anatase (TiO2), Y_Ti center, charge +1, spin 1, about D2d symmetry, nucleus: Ti with 6 O at 1.83 to 2.14 Å, 2.14 Å from the atom with the most spin, mean of 4 alike by r²SCAN on HSE06 geometries (remark: a lower, rearranged state exists; in a test radical the isotropic part was over 25% off the all-electron value) -> A_iso(⁴⁷Ti) 1.95 MHz, dipolar hyperfine constant T for ⁴⁷Ti (A∥ = a_iso + 2T) -0.10 MHz
SnCl4/(2×2)-O/Ru(0001) with a quarter monolayer of hcp-site O, coverage 0.99 per nm², reacted: split into SnCl3 (on O and Ru) and Cl (on Ru), 1 Sn-Cl bond opened by r²SCAN+rVV10 -> QTAIM net charge on the adsorbate's original atoms -0.86 e, Φ(with adsorbate) − Φ(without adsorbate) -0.38 eV
Si-N bond breaking by HF(aq) in SiCN modeled as a Si(NH2)3-N(CH3)2 cluster, with 3 extra explicit water molecules and 1 M etchant, via an associative route by r²SCAN-D4/SMD//B3LYP-D4 (remark: this method missed its lab check) -> reactant-complex free energy at 25 °C, referenced to the free reactants -34.5 kJ mol⁻¹, ΔG of TS1 for Si-F bond formation at 25 °C with respect to the separate reactants -8.6 kJ mol⁻¹, ΔG of the adduct intermediate with respect to the separate reactants at 25 °C -58.3 kJ mol⁻¹, ΔG‡(TS2) with respect to the separated reactants for Si–N bond scission at 25 °C -47.9 kJ mol⁻¹, Gibbs energy ΔG of the post-reactive complex relative to the reactants at infinite separation (25 °C) -110.1 kJ mol⁻¹
amorphous In-Ga-Zn oxide (In:Ga:Zn = 2:1:1), O atom (bonded to 2 In and 2 Ga; 3.39 Å from the defect) at an O vacancy holding one H (charge +1; as H on metal; the missing O was bonded to 1 In, 1 Ga and 1 Zn; nearest metals Zn at 1.7 Å, In at 2.1 Å, Ga at 2.5 Å, Ga at 3.0 Å and Zn at 3.6 Å) by HSE06 on r²SCAN geometries (remark: such values missed their lab check; a learned potential made the glass; includes a lasting rearrangement of the glass) -> NQCC C_Q for ¹⁷O -3.13 MHz
COOH* → CO2* + H* on the Mo/Si-terminated (110) surface of tetragonal MoSi2 by r²SCAN+rVV10//rev-vdW-DF2 (remark: not checked against measurements) -> reaction energy for separately adsorbed reactants and products -0.43 eV
the W2N (fcc metal with ordered N in half of its octahedral holes)(001) / bcc Mo(110) junction, listed from the bottom up, matched at 3:8 surface cells, strained by up to 2%, each crystal's close-packed rows turned from the last one's by 8° by r²SCAN (remark: this method missed its lab check; an idealized interface; a lower structure may exist) -> work of adhesion between W2N (bottom) and Mo (top) 4.49 J m⁻²
Si0.5Ge0.5(100)-(2×1), with one Cl on each dimer atom, GeH4 adsorbed, 1.22 nm² cell, gas at 10 Pa by transition-state theory on HSE06-D3(BJ)//r²SCAN+rVV10 (remark: not checked against measurements; one random arrangement of the alloy) -> log₁₀ of the equilibrium fractional surface coverage of the undissociated molecule at 250 °C, reactions excluded -8.1
two-atom system of uncharged F and Ne in free space, lowest-energy spin-unrestricted solution found by scalar-relativistic Hartree-Fock (remark: unlike r2SCAN's) -> net unpaired electron count at an internuclear distance of 0.4 Å 5, net unpaired electron count at an internuclear distance of 0.45 Å 3